Calculated properties

Task: estimate the r2SCAN+U result for Cs₃NiO₃ [P1̄, #2] (temperature: 300).
Answer: four-phonon contribution to the total scattering rate of heat-carrying phonons at room temperature (BTE, r2SCAN+U) 22.0 % and mean free path at which the normalized cumulative κ_ph reaches 0.5 at room temperature in r²SCAN+U BTE calculations 5.8 nm

Q: What does r2SCAN+U give for Mn₂TiO₆ [P4₂/mnm, #136] (temperature: 300)?
A: The four-phonon contribution to the total scattering rate of heat-carrying phonons at room temperature (BTE, r2SCAN+U) is 3.9 % and the mean free path at which the normalized cumulative κ_ph reaches 0.5 at room temperature in r²SCAN+U BTE calculations is 61.4 nm.

Task: estimate the r2SCAN+U result for Zn₂Mo₃O₈ [P6₃mc, #186].
Answer: four-phonon contribution to the total scattering rate of heat-carrying phonons at room temperature (BTE, r2SCAN+U) 4.8 %

Task: estimate the r2SCAN+U result for HfV3O8 [Pc] (temperature: 300).
Answer: four-phonon contribution to the total scattering rate of heat-carrying phonons at room temperature (BTE, r2SCAN+U) 4.0 % and mean free path at which the normalized cumulative κ_ph reaches 0.5 at room temperature in r²SCAN+U BTE calculations 17.8 nm

Task: estimate the r2SCAN+U result for CaThV₂O₈ [I4̄m2, #119].
Answer: four-phonon contribution to the total scattering rate of heat-carrying phonons at room temperature (BTE, r2SCAN+U) 6.6 %

Q: What does r2SCAN+U give for lithium nickel oxide [C2/m, #12] (temperature: 300)?
A: The four-phonon contribution to the total scattering rate of heat-carrying phonons at room temperature (BTE, r2SCAN+U) is 11.6 %, the mean free path at which the normalized cumulative κ_ph reaches 0.5 at room temperature in r²SCAN+U BTE calculations is 13.6 nm and the r2SCAN+U isotope effect P = κ_pure/κ_nat − 1 on the lattice thermal conductivity at room temperature is 2.9 %.

Task: estimate the r2SCAN+U result for CuCmO2 [R-3m] (temperature: 300, grain: 50).
Answer: four-phonon contribution to the total scattering rate of heat-carrying phonons at room temperature (BTE, r2SCAN+U) 18.1 %, mean free path at which the normalized cumulative κ_ph reaches 0.5 at room temperature in r²SCAN+U BTE calculations 14.0 nm and ratio of polycrystalline (50 nm grains) to single-crystal lattice thermal conductivity at room temperature in r2SCAN+U 66 %

Task: estimate the r2SCAN+U result for Nd3Ni2Sb3O14 [C2] (temperature: 300).
Answer: four-phonon contribution to the total scattering rate of heat-carrying phonons at room temperature (BTE, r2SCAN+U) 4.8 % and mean free path at which the normalized cumulative κ_ph reaches 0.5 at room temperature in r²SCAN+U BTE calculations 69.2 nm

Task: estimate the r2SCAN+U result for CuBeO₂ [P4₂/mmc, #131] (temperature: 300, grain: 20).
Answer: four-phonon contribution to the total scattering rate of heat-carrying phonons at room temperature (BTE, r2SCAN+U) 3.8 % and mean free path at which the normalized cumulative κ_ph reaches 0.5 at room temperature in r²SCAN+U BTE calculations 67.1 nm

Task: estimate the r2SCAN+U result for NiMn(BO₃)₂ [R3̄, #148] (temperature: 300).
Answer: four-phonon contribution to the total scattering rate of heat-carrying phonons at room temperature (BTE, r2SCAN+U) 3.6 % and mean free path at which the normalized cumulative κ_ph reaches 0.5 at room temperature in r²SCAN+U BTE calculations 62.0 nm

Task: estimate the r2SCAN+U result for WBO₄ [I4₁/amd, #141] (temperature: 300).
Answer: four-phonon contribution to the total scattering rate of heat-carrying phonons at room temperature (BTE, r2SCAN+U) 3.0 % and mean free path at which the normalized cumulative κ_ph reaches 0.5 at room temperature in r²SCAN+U BTE calculations 146.2 nm

Q: What does r2SCAN+U give for MgNiO₂ [P4/mmm, #123] (temperature: 300)?
A: The four-phonon contribution to the total scattering rate of heat-carrying phonons at room temperature (BTE, r2SCAN+U) is 7.0 % and the mean free path at which the normalized cumulative κ_ph reaches 0.5 at room temperature in r²SCAN+U BTE calculations is 293.6 nm.